- ordered Cd0.5Hg0.5Te (Pmn2_1, #31): DFT-HSE06 (remark: doubtful: it includes the strain energy of another functional's geometry) energy of mixing ΔE_mix (reference states: CdTe and HgTe, both in space group P42/mnm) 1.791 meV per atom